Simulation summary

Compound	Case	Theory	Remark	Result
elementary step H₂* → 2H* on Mo(110) in the presence of 3.6 PF₃* per nm²	simulation cell of 1.12 nm² in the surface plane	optB88-vdW//rev-vdW-DF2	not checked against measurements; it may split as it lands	ΔrE for separately adsorbed species -0.82 eV
reaction ZrBr₂* → ZrBr* + Br* on Al-terminated D023-ZrAl₃(110)	-	rev-vdW-DF2	this method puts whole depositions too far uphill	ΔrE for separately adsorbed species 0.09 eV
dissociation of SiH₃Cl* into SiH₂Cl* and H* on the Si-terminated NbSi₂(101̄2) surface precovered with 13.7 Si atoms/nm²	simulation cell of 1.53 nm² in the surface plane	RPBE//rev-vdW-DF2	not checked against measurements; the surface itself rearranges; the layer has a lower arrangement that the search missed	ΔrE for separately adsorbed species -1.00 eV
2×1-reconstructed Ge(001), otherwise Cl-terminated	reaction Si3H8(g) → Si2H5* + SiH3* (dissociative adsorption) at the two atoms of one dimer (bare Ge and bare Ge), 2.56 nm² slab cell	rev-vdW-DF2//r2SCAN+rVV10	not checked against measurements; one fragment hasn't reached its own site; other bonds change too	reaction energy ΔE, separated reactants → product -0.56 eV
formation of Al(N(CH₃)₂)3F* and RuF₄* from Al(N(CH₃)₂)3* and RuF₅* on the Al/Ru termination of RuAl(110)	-	RPBE//rev-vdW-DF2	this method puts whole depositions too far uphill	ΔrE for separately adsorbed species -1.14 eV
loss of one F atom from adsorbed SiClF to the Co/Si-terminated CoSi₂(110) surface, leaving SiCl* and F*	-	optB88-vdW//rev-vdW-DF2	not checked against measurements	ΔrE for separately adsorbed species -0.12 eV
otherwise clean AlN(101̄0) surface	reaction Ga(CH3)2* + H* → GaCH3* + CH4(g) (elimination from an adsorbed fragment; the group's CH3 leaves with the other site's H) at two bonded surface atoms (Al-H and N-Ga(CH3)2), 1.23 nm² slab cell	rev-vdW-DF2//r2SCAN+rVV10	not checked against measurements; the surface rearranged as it relaxed	reaction energy to the separated products 0.71 eV; reaction energy ΔE before by-product desorption, products adsorbed 0.42 eV; E_des of the gaseous product 0.29 eV
reaction Cu(hfac)(vtms)* + H* → Cu(vtms)* + Hhfac* on Al/Cu-terminated η2-CuAl(001) (axes b < c < a)	Hhfac: hexafluoroacetylacetone (enol), hfac: hexafluoroacetylacetonate, vtms: vinyltrimethylsilane, SiC5H12	optB88-vdW//rev-vdW-DF2	this method puts whole depositions too far uphill	ΔrE for separately adsorbed species 0.14 eV
H-covered Ge(001)-2×1	reaction H* + H* → H2(g) (recombinative desorption) at neighbouring atoms of two dimers in one row (Ge-H and Si-H), 2.56 nm² slab cell	rev-vdW-DF2//r2SCAN+rVV10	not checked against measurements	reaction energy to the separated products 1.78 eV; reaction energy ΔE before by-product desorption, products adsorbed 1.71 eV; E_des of the gaseous product 0.08 eV
TiSi₂O₆ (amorphous)	reaction Ti-O + NH3 → Ti-NH2 + H-O of one molecule with one Ti-O bond, cleavage of one 1.82 Å bond chosen for a low-lying transition state, between an attacked Ti bonded to 6 O and a leaving O bonded to 1 Si and 1 Ti with a bond angle of 140°	rev-vdW-DF2 on r2SCAN+rVV10 geometries	the same calculation in r2SCAN+rVV10 missed its lab check on reaction energies; a learned potential made the glass; other bonds change too; the search is unsure in glasses with a metal; the attacked bond doesn't fully break	energy change on reaction, starting from the free gas and the gas-free glass (negative when favoured) -0.32 eV
the reaction CHCHCCHC* → CHCCHC* + CH* on Rh(100)	-	RPBE//rev-vdW-DF2	not checked against measurements	ΔrE for separately adsorbed species -0.57 eV
surface decomposition of SiCl₂CH₃* to SiClCH₃* + Cl* on the Si termination of Mo₅Si₃(110)	-	optB88-vdW//rev-vdW-DF2	not checked against measurements	ΔrE for separately adsorbed species -0.75 eV
non-crystalline SiO₂ bearing 4.1 surface OH groups per nm²	reaction (O)2Al(OiPr)* + H2O → (O)2Al(OH)* + iPrOH (co-reactant's ligand exchange; following O-H* + AlMe2(OiPr) → O-AlMe(OiPr)* + CH4 and then O-H* + O-AlMe(OiPr)* → (O)2Al(OiPr)* + CH4; the grafted Al is bonded to two O, one OH and one Si of the surface), periodic cell with a 1.45 nm² cross section	RPBE//r2SCAN+rVV10	not checked against measurements; one patch of a glass that a learned potential made	E(separated products) − E(separated reactants) -0.10 eV; reaction energy ΔE at the best site sampled, with reactants and products at infinite separation -0.14 eV; reaction energy from isolated reactants to adsorbed products (before desorption) -1.01 eV; desorption energy E_des of the gaseous product 0.91 eV
clean Si(001)-(2×1)	reaction Bi (second layer) + Si (top layer) → Bi (top layer) + Si (second layer) (direct exchange between the top two layers; the two bonded atoms swap places directly, with no adatom or vacancy to help), 2.36 nm² slab cell	HSE06-D3(BJ)//r2SCAN+rVV10	not checked against measurements; its electronic state is in doubt	reaction energy ΔE -1.55 eV
surface step NH₃* + F* ⟶ NH₂* + HF* on Ni₂Al₃(101̄1) terminated by Al	-	RPBE//rev-vdW-DF2	not checked against measurements	ΔrE for separately adsorbed species 1.20 eV
loss of one O atom from adsorbed HCHO to the Hf/N-terminated HfN(100) surface, leaving CH₂* and O*	-	r2SCAN+rVV10//rev-vdW-DF2	not checked against measurements	ΔrE for separately adsorbed species -0.31 eV
bond-breaking step Mo(CO)₆* → Mo(CO)₅* + CO* on the Mo/Si-terminated (110) slab of tetragonal MoSi₂	-	r2SCAN+rVV10//rev-vdW-DF2	this method puts whole depositions too far uphill; a pose with a barely broken bond is lower	ΔrE for separately adsorbed species -2.63 eV
reaction SiHCl3* → SiHCl2* + Cl* on Si-terminated IrSi(011) (axes b < a < c) precovered with 2.5 CH2CHCH2 per nm²	simulation cell of 1.57 nm² in the surface plane	r2SCAN+rVV10//rev-vdW-DF2	not checked against measurements	ΔrE for separately adsorbed species -1.05 eV
cleavage of N₂O* into NO* and N* on the (0001) face of ruthenium predosed with 1.9 chd per square nanometre	1.59 nm² cell, chd: 1,3-cyclohexadiene	rev-vdW-DF2	not checked against measurements	ΔrE for separately adsorbed species -1.92 eV
the reaction Al(CH3CH(CH2)CH3)Cl* → Al(CH3CH(CH2)CH3)* + Cl* on Al-terminated NiAl(100)	-	r2SCAN+rVV10//rev-vdW-DF2	this method puts whole depositions too far uphill	ΔrE for separately adsorbed species -0.60 eV
organosilicate glass (SiCOH) with 25% of the bridging O atoms replaced by CH₂ (Si₃₂C₁₆O₄₈H₃₂ supercell)	reaction Si-C + HBr → Si-Br + H-C of one molecule with one Si-C bond, attack at the Si of one SiO2C2 unit, 1.85 Å bond taken as typical, leaving C attached to 2 H and 2 Si at 109°, 109° and 110° to this bond	rev-vdW-DF2 on r2SCAN+rVV10 geometries	the same calculation in r2SCAN+rVV10 missed its lab check on reaction energies; the glass is a bond-switching model	energy change on reaction, starting from the free gas and the gas-free glass (negative when favoured) 0.46 eV
the reaction Pt(CH2)(CH3)2(Cp)* → Pt(CH3)2(Cp)* + CH2* on Pt(111)	-	RPBE//rev-vdW-DF2	this method puts whole depositions too far uphill; an adsorbate's ring lies on the surface, and has nearly left its metal	ΔrE for separately adsorbed species -0.56 eV
splitting of surface-bound SiH₂Cl₂ into surface-bound SiHCl₂ and one hydrogen adatom on the Si termination of C54-TiSi₂(111) precovered with C₆H₆ at an areal density of 1.7 nm⁻²	simulation cell of 1.82 nm² in the surface plane	r2SCAN+rVV10//rev-vdW-DF2	not checked against measurements; it may split as it lands	ΔrE for separately adsorbed species -0.45 eV
formation of 2 H* from surface-bound H₂ on the (211) facet of Ir with 2.2 Cp rings per nm² already adsorbed	simulation cell of 1.82 nm² in the surface plane	optB88-vdW//rev-vdW-DF2	not checked against measurements; it may split as it lands	ΔrE for separately adsorbed species -1.01 eV